Simulation summary

[r2SCAN] orthorhombic In5P4As (Imm2), (100) facet, film thickness 4.2 Å: theoretical bandgap = 2.06 eV